Calculated properties

Q: What does band alignment in G0W0 (on r2SCAN's bands) give for the (01-11) surface of Hf2(CN2)N2 [P-3m1]?
A: The ionisation potential of the most stable crystal face from one-shot GW is 6.53 eV and the G0W0 electron affinity of the most stable surface is 2.77 eV.